DFT results

Ga4AlBN4BiSb (Cm, monoclinic) by r2SCAN+SOC → N(E) within ~0.4 eV of EF 0.213 states/eV per atom
PdSe6I2 (P-1, triclinic) by PET-OMat-S+D3(BJ) (machine-learned potential) (remark: doubtful: it relaxed to a cell whose proportions differ from the given one's by over 8%) → minimum optical phonon frequency ω_min at the Γ point (imaginary modes negative) 48.13 cm-1